First-principles data

| compound | symmetry | theory | calculated smallest direct gap [eV] |
|---|---|---|---|
| CsAlAs2S5 | C222_1, #20 | HSE06 | 3.39 |